Calculated properties

According to LDA on r²SCAN+rVV10 geometries, a wurtzite ZnO (10-10) slab model (space group P63mc, 6 cation layers, no substrate) (2×1 cell with bare faces: 1 Be substituted for Zn, 34 Å² cell, dopants in the central layers) (remark: not checked against measurements) has a solution energy (taking up wurtzite BeO and giving off wurtzite ZnO) of 0.567 eV per Be and a magnitude of the doping-induced change in the vacuum-level step of 0.06 eV. At the LDA on r²SCAN+rVV10 geometries level, a freestanding HfO2 membrane with (100) faces and 6 cation layers, derived from the polar oIII polymorph (Pca2_1) (beryllium substituted for hafnium in the outermost cation layer, 1 Be and 1 oxygen vacancy per 51 Å² (1×2) cell, bare surfaces, polar axis along c) (remark: not checked against measurements; the doped film is only metastable) shows a dopant solution energy per Be atom, wurtzite BeO consumed and monoclinic HfO2 released of 0.212 eV per Be and a doping-induced change in the vacuum level difference (dopant-side surface minus opposite surface) of 0.03 eV.